Calculated properties

| Compound | Symmetry | Case | Theory | Remark | Result |
|---|---|---|---|---|---|
| α-cristobalite SiO2(101) with 4.9 F per nm² | - | etch step (*O)3SiF + ClF3(g) → (*O)2SiF2 + *OClF2 (ClF3 breaking the Si-O back bond), 1.63 nm² cell | r2SCAN+rVV10 | not checked against measurements | reaction energy from separated reactants to product at the most favorable site found -0.34 eV |
| proton-transfer transition state of the gas-phase ligand exchange Ga(CH3)3 + CH3CH(CH3)OH → Ga(CH3CH(CH3)O)(CH3)2 + CH4 | - | singlet path | ωB97X-D3(BJ) | - | absolute value of the imaginary frequency 1385 cm^-1; Ga···H separation in the additional bonding contact between the reactants 1.86 Å; bond order (Mayer) of the additional Ga···H bonding interaction between the reactants 0.12; total Hirshfeld charge of the reactant 1 fragment 0.04 e |
| fluorine incorporated in place of oxygen in an amorphous oxide of In, Ga and Zn in the atomic ratio 4:1:1 | - | at an O site originally bonded to Ga at 1.82 Å, In at 2.11 Å, In at 2.17 Å | HSE06 (relaxed in HSE06) | a learned potential made the glass; not checked against measurements; one site in one model | Fermi level, counted upwards from the conduction band minimum, at which the ion takes two electrons and parts into a neutral O vacancy and a distant ion (charge +1) 0.66 eV |
| α-Al2O3 | - | oxygen-site vacancy adjacent to yttrium on the aluminum site, net spin 0 μB at charge 0 and 1 μB at charge -1 | DD-r2SCAN | such values missed their lab check | lattice relaxation energy in charge state 0, starting from the relaxed structure of charge state -1 1.31 eV; Huang–Rhys factor in charge state 0, starting from the geometry of charge state -1 23; effective vibrational energy ħΩ of the charge 0 state along the 0/-1 configuration coordinate 46 meV; lattice relaxation energy in charge state -1, starting from the relaxed structure of charge state 0 1.35 eV; Huang–Rhys factor in charge state -1, starting from the geometry of charge state 0 24; effective vibrational energy ħΩ of the charge -1 state along the 0/-1 configuration coordinate 48 meV |
| NiSi2 | Fm-3m | Nb dissolved, rich limits set by the pure elements or spontaneous vacancies, ignoring other compounds | PBEsol on r2SCAN geometries | not checked against measurements; this route is in doubt | Ni-rich equilibrium activation enthalpy of interstitial diffusion, with its most stable site as the zero of energy 5.30 eV; Si-rich equilibrium activation enthalpy of interstitial diffusion, with its most stable site as the zero of energy 5.30 eV |
| vapor-phase conversion of Ti(CH3)Cl3 to Ti(N(CH3)2)(CH3)Cl2 by ligand exchange with SiH3N(CH3)2 (byproduct SiH3Cl) | - | - | ωB97X-D3(BJ) | - | interatomic distance R(Ti-N) of the newly created bond in the first product 1.83 Å; MBO of the newly formed Ti–N bond in product 1 1.17; q_Ti (Hirshfeld, product 1) 0.47 e; Si-Cl distance (new bond, second product) 2.05 Å; Mayer's bond order for the new silicon-chlorine bond in the second-listed product 1.13; Si Hirshfeld charge (product 2) 0.34 e |
| reaction Sc(MeCp)* → Sc(cyclo[C(CH2)CHCHCHCH])* + H* on Sc/Si-terminated ScSi(010) (axes c < a < b) | - | - | rev-vdW-DF2 | the barrier may be too low, as DFT didn't follow the whole path | C-H bond length in the transition state (breaking bond) 1.57 Å; transition-state imaginary-mode wavenumber with immobile slab atoms, sign dropped 987 cm^-1; net charge on the adsorbate at the saddle point (Bader partitioning) -0.29 e; zero-point vibrational energy correction to the forward reaction barrier -0.17 eV |
| shorted capacitor of polar (Pca21) Hf0.5Zr0.5O2 (001) on Ti-ended TiN(111) and under Al(111) | - | 8 cation planes thick, ordered alloy, rock-salt TiN and fcc Al strained to fit the film, abrupt single-domain model, polarization counted from cubic fluorite, polarized away from the top interface | RPBE on r2SCAN+rVV10 geometries | not checked against measurements; the top electrode is strained by up to 6.9%; an electrode reconstructed; the film became distorted at an interface | E_⊥ in the film (normal to the film plane, negative if opposing P) -4.9 MV/cm |
| GaN | - | beryllium interstitial defect adjacent to scandium on the gallium site, charge +2, Cs symmetry, local vibrational mode: the 7th highest of 7, in a phonon gap | DFT (r2SCAN) | - | mode kinetic energy fraction on N at 1.68 Å from the defect's Be 0.29; mode kinetic energy fraction on N at 1.67 Å from the defect's Be 0.27; kinetic energy distribution (KED) fraction for the Be atom in the defect 0.16; mode kinetic energy fraction on N at 1.63 Å from the defect's Be 0.09; fractional contribution to the mode kinetic energy from a Ga neighbour 2.29 Å away from the Be of the defect 0.06; fractional contribution to the mode kinetic energy from a Ga neighbour 2.28 Å away from the Be of the defect 0.05 |
| amorphous Ga-Zn oxide (Ga:Zn = 2:1) | - | O atom (neighbours Ga at 1.86 Å (which has 4 O), Ga at 1.89 Å (4 O), Ga at 2.00 Å (4 O); 2.62 Å from the defect) at an O vacancy (charge +1; the missing O was bonded to 2 Ga and 1 Zn; nearest metals Ga at 1.6 Å, Zn at 1.8 Å, Ga at 3.1 Å, Zn at 3.3 Å and Ga at 3.5 Å) | DFT (r2SCAN) | not checked against measurements; a learned potential made the glass; this form is never the stable one in HSE06 | one-third of the trace of the ¹⁷O hyperfine tensor -86.0 MHz; principal ¹⁷O hyperfine coupling constant of smallest magnitude -79.0 MHz; ¹⁷O hyperfine principal value (intermediate in magnitude) -79.0 MHz; principal ¹⁷O HFCC (largest in magnitude) -99.0 MHz |
| a-HfO2 (6.7 OH/nm²) | - | C atom (in C7H11HfN; bonded to H, 2 C and Hf; one of 5 alike) of the adsorbed product of the step O-H* + O-Hf(C5H5)(NMe2)2* → (O)2Hf(C5H5)(NMe2)* + HNMe2 (earlier: HfCp(NMe2)3 binds at O-H and loses NMe2 as HNMe2), coverage 0.84 per nm² | r2SCAN+rVV10 | one small patch, and a learned potential made the glass; the product may have lower forms | bonded C–H distance 1.08 Å; smallest bonded C–C distance 1.41 Å; maximum bond distance r_max(C–C) 1.42 Å; bonded C–Hf distance 2.55 Å; vertical distance above the highest heavy atom of the adsorbate-free surface 1.2 Å |
| amorphous ternary oxide containing gallium and zinc in a mole ratio of 5 to 1 | - | O atom (bonded to 3 Ga; 3.32 Å from the defect) at interstitial H (charge -1; as a hydroxyl; nearest metals Ga at 2.2 Å, Zn at 2.5 Å, Ga at 2.5 Å, Ga at 2.7 Å and Ga at 3.1 Å) | HSE06 on r2SCAN geometries | such values missed their lab check; a learned potential made the glass; metals trap two of the electrons; includes a lasting rearrangement of the glass | ¹⁷O NMR quadrupolar coupling parameter C_Q 5.85 MHz |
| gaseous SbCl2(OtBu) | - | name: (tert-butoxo)dichloroantimony | binary-encounter-Bethe (BEB) theory on Hartree-Fock orbitals with an ωB97M-V threshold | not checked against measurements | total electron impact ionisation cross-section at 100 eV 21.3 Å²; total electron impact ionisation cross-section at 200 eV 16.8 Å²; total electron impact ionisation cross-section at 500 eV 9.75 Å²; total electron impact ionisation cross-section at 1000 eV 5.89 Å² |
| zinc-blende GaP | F-43m | Mg on Ga's site next to S on P's site, in its lowest form at each charge | hybrid DFT (HSE06) | not checked against measurements | Ω_rel at q = 0 6.8 Å^3; slope of the defect formation energy versus biaxial strain in the (001) plane (tensile positive) for charge state 0 -42 meV/%; strain sensitivity of the defect formation energy under [110] uniaxial tensile stress, signed minimum over orientations (q = 0) -23 meV/%; rate of change of the formation energy with uniaxial-stress tensile strain along [110], q = 0, highest value over orientations -18 meV/% |
| Ta2C | P-3m1 | rhodium interstitial defect | DFT (r2SCAN) | not checked against measurements | heat of solution of Rh from bulk rhodium 5.25 eV |
| gaseous ScH(NMe2)2⁺ | - | doublet, cation of: bis(dimethylamido)hydridoscandium | ωB97X-D3(BJ) | - | energy of zero-point vibrations 4.557 eV |
| amorphous ternary oxide containing indium and gallium in a mole ratio of 3 to 1 | - | O atom (bonded to 3 In and 1 Ga at 1.96 to 2.28 Å), defect-free, quenched sample 5 | LAK on r2SCAN geometries | such values missed their lab check; a learned potential made the glass | ¹⁷O NMR quadrupolar coupling parameter C_Q -2.57 MHz |
| short-circuited Pd/o-HfO2/Pd heterostructure (polar Pca2_1 phase, all layers (111)-oriented) | - | 6 cation planes thick, fcc Pd strained to fit the film, abrupt single-domain model, polarization counted from cubic fluorite | RPBE on r2SCAN+rVV10 geometries | the same calculation in HSE06 missed its lab check | E_C − E_F at the interface that the polarisation points away from 2.47 eV; electron Schottky barrier height with polarization pointing toward the interface 2.31 eV; p-type SBH (polarization away from the interface) 2.06 eV; p-type SBH (polarization into the interface) 2.22 eV |
| HfC | Fm-3m | Li on Hf's site, rich limits set by the pure elements or spontaneous vacancies, ignoring other compounds | RPBE on r2SCAN geometries | not checked against measurements | solution energy of Li under Hf-rich conditions, relative to bulk Li 5.00 eV; solution energy of Li under C-rich conditions, relative to bulk Li 3.88 eV |
| product complex of the gas-phase silylation Cu(hfac)(cod) + SiH4 → Cu(SiH3)(cod) + Hhfac | - | singlet; Hhfac: hexafluoroacetylacetone (enol), cod: 1,5-cyclooctadiene, hfac: hexafluoroacetylacetonate | ωB97X-D3(BJ) | - | H–O distance (bond formed in the reaction) 0.99 Å; Mayer bond index of the H-O bond that the reaction creates 0.89 |
| bare 4H-SiC(11-20) | - | surface C atom (bonded to H and 3 Si; level with the adsorbate-free surface's top heavy atom) beside reacted MeOH (split into CH3O (on Si) and H (on C)), coverage 0.93 per nm² | r2SCAN on r2SCAN+rVV10 geometries | other products may be lower | ground-state partial charge on C from Bader analysis -2.15 e; net Bader charge of the core-ionized carbon atom, core-hole charge included -2.06 e |
| homogeneous gas reaction SiH(CH3)3 + Br → SiH(CH2)(CH3)2 + HBr (abstraction by Br) | - | - | CCSD(T)//ωB97X-D3(BJ) | - | enthalpy change from reactants to products at 298 K 57.0 kJ/mol |
| AlHI adsorbed on the (10-11) facet of Ni2Al3 with Al as the terminating layer | - | - | rev-vdW-DF2 | this method missed its lab check | formation energy referenced to solid aluminum and HI gas -2.04 eV |
| the reaction Ir(hfac)(CO)2* → Ir(hfac)(CO)* + CO* on Ir(211) precovered with 7.7 NH per nm² | - | 1.82 nm² cell, hfac: hexafluoroacetylacetonate | RPBE//rev-vdW-DF2 | an adsorbed state may be short-lived; it may split as it lands; the reactant is unbound in this method, so this means little; the top lies below the separated reactants or products | intrinsic activation energy of the surface step, from the adsorbed reactant -0.21 eV |